First-principles data

Sr2Mg(BO3)2 (C2/m), (20-1) surface, ending in BO over Sr, from the bulk band edges; DFT (r2SCAN); E_vac − E_VBM 6.01 eV
Cu₃Ta₇O₁₉ (P6₃/m, no. 176); DFT (r2SCAN); formation energy from the elements -2.67 eV/atom
β-silver bismuth selenide, V(Ag); r²SCAN with HSE06 band edges; (0/-) acceptor level above the valence band 0.00 eV; (0/-) acceptor level below the conduction band 0.72 eV
pyrochlore scandium disilicate, Scᵢ, in the growth that favours it most; r²SCAN with HSE06 band edges (remark: further charges may be stable); E_form (E_F at midgap) 4.41 eV
K₃(CO₃)F (R3̄c, no. 167), V(O); r²SCAN with HSE06 band edges (remark: further charges may be stable); luminescence band width at room temperature for capture of an electron by the defect with charge +1 0.96 eV
Ca₁₋ₓLaₓ (x = 0.508) (Fm3̄m, no. 225), substitutionally disordered alloy; DFT (r2SCAN); formation energy from the elements 0.07 eV/atom
monoclinic HfO2 (P21/c), Sn on Hf's site next to Y on Hf's site; hybrid DFT (HSE06); M_tot (q = +1) 2 μB; M_tot (q = 0) 1 μB; M_tot (q = -1) 0 μB; M_tot (q = -3) 0 μB
LaMgFe₂Al₇ (Pbam, no. 55), (110) slab, outermost layer Fe, subsurface Al; DFT (r2SCAN); work function φ 4.13 eV
CdSnSbP (Cc, no. 9), O(Sb), in the growth that favours it most; r²SCAN+rVV10 with HSE06 band edges; E_form (E_F at midgap) 2.25 eV
AgCuAl₂Te₄ (I4̄2m, no. 121), N(Te), in the growth that favours it most; r²SCAN+rVV10 with HSE06 band edges; E_form (E_F at midgap) 2.60 eV
A-lanthanum oxide, nearest-neighbor Oᵢ–Si(La) pair; hybrid DFT (HSE06) (remark: the host may rearrange around O_i(+2)); complex binding energy (Fermi level at the host's own trapped hole's level, energy cost of separating the pair) -0.25 eV
UFe₂Si₂ (I4/mmm, no. 139), (001) slab, outermost layer U, subsurface Si; DFT (r2SCAN); work function φ 2.23 eV
CuGeAsS (R3m, no. 160), Eu(Cu); r²SCAN with HSE06 band edges (remark: further charges may be stable); no. of unpaired electrons for defect charge +1 7
vanadium pentoxide (Pnma, no. 62), Hᵢ; r²SCAN+rVV10 with HSE06 band edges; emission linewidth at room temperature for hole capture by the 0 charge state 0.44 eV
(FeₓGa₁₋ₓ)₂O₃ (x = 0.375) (R3̄c, no. 167), substitutionally disordered alloy; r²SCAN+U; formation energy from the elements -1.97 eV/atom
rutile GeO2 (P42/mnm), As on Ge's site next to a vacancy of Ge; PBE0 (remark: the host may rearrange around As_Ge–v_Ge(0); As_Ge–v_Ge can rearrange into a lower defect); (0/2-) transition level above the valence band 1.88 eV